crystal	symmetry	method	result
AgCd2InSe4	I-42m	GW (G₀W₀@r2SCAN)	spectral weight of the quasiparticle peak at the VBM 0.75; Z factor at the conduction band edge 0.79
Dy2Fe3Si5	P4/mnc	r²SCAN	g(E_F) 0.28 per eV per atom